First-principles data

Crystal & Symmetry & Functional & Remark & Result \\
\hline
CaSiF6 & Fm-3m, #225 & PBEsol & - & mean electron mass 0.62 electron masses \\
ReB2-type RuB$_2$ & P6$_3$/mmc, #194 & PET-MAD-S 1.6 (machine-learned potential) & without LO-TO splitting & top optical phonon 682 cm⁻¹ \\
MgZn$_4$Te$_3$Se$_2$ & P1, #1 & MACE-MPA-0 (machine-learned potential) & - & bulk modulus 46 GPa \\
Sr$_2$PdCuAs$_2$ & P$\bar{6}$m2, #187 & r2SCAN & doubtful: two programs disagree under PBEsol & Drude plasma energy (along c) 0.116 eV; resistivity times mean free path, ρλ (along c) 27300 10⁻¹⁶ Ω m² \\